Simulation summary

Task: estimate the GGA-PBEsol result for CdGa in Pnma.
Answer: mean atomic volume 20.4 Å^3/atom